Compound, Space group, System, Functional, Remark, Result
monoclinic HfO2, P21/c, "interstitial Mo, net spin 0 μB at charge +6 and 1 μB at charge +5", DD-r²SCAN, an unsure charge correction; such values missed their lab check, FWHM at 0 K of the luminescence from electron capture by a centre of charge +6 0.51 eV
4H-silicon carbide, -, "Sc incorporated on the Si sublattice (ScSi), at the k site of Si, total magnetic moment 1 μ_B for q = 0 and 0 μ_B for q = -1", DD-r²SCAN, such values missed their lab check, FWHM at 0 K of the luminescence from electron capture by a centre of charge 0 0.41 eV
diamond cubic Si, Fd-3m, "As on Si's site next to C on Si's site, net spin 1 μB at charge 0 and 0 μB at charge -1", HSE06, the pair isn't bound at some charges; such values missed their lab check, emission linewidth at 0 K for hole capture by the -1 charge state 0.15 eV
beta-silicon nitride, P63/m, "Si self-interstitial (Si_{i}), net magnetization 1 μB (q = +3), 0 μB (q = +2), metastable geometry for q = +2", HSE06, such values missed their lab check, FWHM at 0 K of the luminescence from electron capture by a centre of charge +3 0.67 eV
zincblende SiGe, -, "Si vacancy complexed with C incorporated on the Si sublattice (VSi–CSi), atomically ordered alloy, net magnetization 1 μB/cell (q = +1), 0 μB/cell (q = 0)", HSE06, the same atoms are lower as another defect; the spin is unsure; may be a broken-symmetry spin state; such values missed their lab check, FWHM at 0 K of the luminescence from electron capture by a centre of charge +1 0.05 eV
wurtzite GaN, P63mc, "Ru on Ga's site, net spin 3 μB at charge 0 and 4 μB at charge -1, in a metastable form at charge 0", HSE06, a lower electronic state was found; the spin is unsure; such values missed their lab check, emission linewidth at 0 K for hole capture by the -1 charge state 0.34 eV
monoclinic ZrO2, P21/c, "Hg on Zr's site, net spin 1 μB at charge -1 and 0 μB at charge -2", HSE06, one charge is never the lowest (negative U); such values missed their lab check, FWHM at 0 K of the luminescence from electron capture by a centre of charge -1 0.49 eV